Computed values

r2SCAN meta-GGA gives Ra$_2$H$_3$Cl (space group P$\bar{3}$m1) a valence-band hole effective mass within the ab plane of 0.41 mₑ.

r2SCAN+rVV10 predicts that C9H18N2O3S (space group P-1) has a hole mass 2° off the a-axis of 15 mₑ.

r2SCAN meta-GGA predicts that Sr(OH)$_2$ (space group Pnma) has a b-axis hole mass m$_h$,b of 2.6 mₑ and a m*$_h$,∥c of 3.1 mₑ.

r2SCAN+rVV10 predicts that K$_3$Na$_2$TlCl$_6$ (space group C2/m) has a hole effective mass at 2° from the c axis of 1.7 mₑ, a b-axis hole mass m$_h$,b of 5.2 mₑ and a m$_h$ at 2° to the (100) plane normal of 46 mₑ.

r2SCAN+rVV10 gives Tl3UBr2Cl6 (space group C2/m) a m*$_h$ (16° off [101]) of 0.77 mₑ, a b-axis hole mass m$_h$,b of 4.2 mₑ and a hole effective mass at 35° from the c axis of 7.8 mₑ.

r2SCAN meta-GGA gives YClF$_2$ (space group Cmcm) a m*$_h$,∥c of 0.84 mₑ, a b-axis hole mass m$_h$,b of 16 mₑ and a hole effective mass along a of 32 mₑ.

r2SCAN+rVV10 gives Na$_2$PmAcTe$_4$ (space group P2/m) a hole effective mass along a* of 0.50 mₑ, a m*$_h$,∥c of 1.6 mₑ and a b-axis hole mass m$_h$,b of 1.6 mₑ.

r2SCAN meta-GGA gives Na$_5$Al(PO$_4$)$_2$F$_2$ (space group P$\bar{3}$) a valence-band hole effective mass within the ab plane of 8.6 mₑ.

r2SCAN+U+rVV10 predicts that NH$_4$FeBr$_3$ (space group P1) has a m$_h$ at 6° to the (100) plane normal of 33 mₑ.

r2SCAN meta-GGA predicts that nowackiite (Cu$_6$Zn$_3$As$_4$S$_{12}$) has a valence-band hole effective mass within the ab plane of 0.63 mₑ and a m*$_h$,∥c of 1.4 mₑ.

r2SCAN+U+rVV10 predicts that KPbMnCl5 (space group C2/c) has a m*$_h$,∥c of 1.0 mₑ, a hole effective mass along a* of 8.6 mₑ and a b-axis hole mass m$_h$,b of 15 mₑ.

r2SCAN+rVV10 predicts that ordered In$_{0.75}$Al$_{0.25}$Sb (space group I$\bar{4}$2m) has a valence-band hole effective mass within the ab plane of 0.35 mₑ and a m*$_h$,∥c of 0.34 mₑ.

r2SCAN+rVV10 gives RbZnP (space group P$\bar{6}$m2) a valence-band hole effective mass within the ab plane of 0.31 mₑ and a m*$_h$,∥c of 12 mₑ.

r2SCAN+U gives Ba2CaCr2O6 (space group I4/mmm) a valence-band hole effective mass within the ab plane of 2.6 mₑ.

r2SCAN+rVV10 gives CsNaHg$_2$Br$_6$ (space group R$\bar{3}$) a valence-band hole effective mass within the ab plane of 2.6 mₑ.

r2SCAN+U predicts that ZnFeIrO6 (space group P-31c) has a valence-band hole effective mass within the ab plane of 2.3 mₑ and a m*$_h$,∥c of 3.1 mₑ.